{"formula": "In0.4375Ga0.5625As/AlAs0.8125Sb0.1875 on In0.25Ga0.75As(001)", "xc": "HSE06+SOC", "CBO (second layer − the first layer) [eV]": 0.555, "VBO (first layer − the second layer) [eV]": 0.346, "calculated band gap of the first layer [eV]": 0.747, "calculated band gap of the second layer [eV]": 1.65}
{"formula": "MgAl₂O₄(110) (Fd-3m)/ZnSe(110) (F-43m) junction", "xc": "r2SCAN+rVV10", "work of separation W_sep [J/m²]": 0.995, "minimum interfacial distance [Å]": 1.97, "interface dipole (ID) [eV]": -0.957}
{"formula": "NaCl(100) (Fm-3m)/CeO₂(110) (Fm-3m) heterojunction, coincidence cell 2", "xc": "r2SCAN+rVV10 with HSE06 band edges", "VBO (film − the substrate) [eV]": -1.09, "CBO (film − the substrate) [eV]": 2.12}
{"formula": "Al(111) (Fm-3m)/Pt₂B(0001) (P6₃/mmc) junction, coincidence cell 3", "xc": "r2SCAN+rVV10", "work of separation W_sep [J/m²]": 4.54, "minimum interfacial distance [Å]": 2.62, "work function of the film minus that of the substrate [eV]": -1.20}
{"formula": "Co₂MnSi(110) (Fm-3m) contact on K₂Te(110) (Fm-3m)", "xc": "r2SCAN+rVV10 with HSE06 band edges", "remark": "this method failed a lab check: a barrier's change between two metals on one substrate", "electron Schottky barrier [eV]": 0.271, "hole Schottky barrier [eV]": 2.51}
{"formula": "CaO₂(001) (I4/mmm)/KInTe₂(211) (I4/mcm) junction", "xc": "r2SCAN+rVV10", "work of separation W_sep [J/m²]": 0.350, "minimum interfacial distance [Å]": 2.67, "interface dipole (ID) [eV]": -0.104}
{"formula": "Nb₅Si₃(100) (I4/mcm)/LiCl(100) (Fm-3m) junction", "xc": "r2SCAN+rVV10", "minimum interfacial distance [Å]": 2.52, "interface dipole (ID) [eV]": 0.902}
{"formula": "PtSi(100) (Pnma)/4H SiC(0001)A junction", "xc": "r2SCAN+rVV10", "remark": "this method failed a lab check: work of separation", "work of separation W_sep [J/m²]": 4.41}
{"formula": "SiSe₂(100) (Ibam)/YOF(0001) (R-3m) heterojunction", "xc": "r2SCAN+rVV10 with HSE06 band edges", "VBO (film − the substrate) [eV]": 1.24, "CBO (film − the substrate) [eV]": -2.77}
{"formula": "HfN(100) (Fm-3m)/TiRu(100) (Pm-3m) junction, coincidence cell 2", "xc": "r2SCAN+rVV10", "work of separation W_sep [J/m²]": 5.82, "minimum interfacial distance [Å]": 2.19, "work function of the film minus that of the substrate [eV]": -1.66}
{"formula": "amorphous SiO₂/HfO₂ gate stack with 75% Ga–25% Lu oxide dipole layer", "xc": "r²SCAN", "remark": "a learned potential made the glass", "ΔV_th [V]": 0.020, "added thickness [Å]": 2.20, "energy relative to the crystalline oxide, normalised per cation [eV]": 0.269}
{"formula": "Pd₅B₂(201) (C2/c)/SnO₂(101) (P4₂/mnm) junction, coincidence cell 4", "xc": "r2SCAN+rVV10", "remark": "this method failed a lab check: work of separation", "work of separation W_sep [J/m²]": 2.12}